DFT results

ωB97X-D3(BJ) run on the reactant complex of the gas-phase ligand exchange Ni(tmeda)Cl2 + Al(C2H5)3 → Ni(tmeda)(C2H5)Cl + Al(C2H5)2Cl, triplet; tmeda: tetramethylethylenediamine finished: Ni-Cl distance (bond that the reaction breaks) = 2.49 Å, Ni-Cl Mayer bond order (bond that the reaction breaks) = 0.42, Al-C distance (bond that the reaction breaks) = 2.01 Å, Al-C Mayer bond order (bond that the reaction breaks) = 0.83, Ni-C distance (bond that the reaction forms) = 2.57 Å, Ni-C Mayer bond order (bond that the reaction forms) = 0.24